Simulation summary

| Crystal | Method | Shortest Cu-Cu interatomic distance [Å] |
|---|---|---|
| fcc Cu | rev-vdW-DF2 | 2.551 |